First-principles data

Formula  System  Functional  Remark  Result
an isolated pair of neutral Si and S atoms  lowest electronic state found, spin-unrestricted  scalar-relativistic r2SCAN  -  net number of unpaired spins (0.4 Å apart) 2; net number of unpaired spins (0.45 Å apart) 2; net number of unpaired spins (0.5 Å apart) 2; net number of unpaired spins (0.6 Å apart) 0.00; net number of unpaired spins (0.7 Å apart) 0.00; net number of unpaired spins (0.8 Å apart) 0.00
β-Si<sub>3</sub>N<sub>4</sub>  As<sub>N</sub> defect, charge +1, spin 1/2, on the N site with 3 Si at a mean 1.73 Å, about C3h symmetry, nucleus: N with 3 Si at 1.73 Å, 5.77 Å from the atom with the most spin, mean of 2 alike  PBEsol on HSE06 geometries  this charge is never the stable one  isotropic ¹⁴N hyperfine coupling a 0.55 MHz; axial ¹⁴N hyperfine coupling b (A∥ = a + 2b) 0.42 MHz; quadrupole coupling eQVzz/h of ¹⁴N -2.04 MHz; net spin on the atom (in its Voronoi cell) 0.008 electrons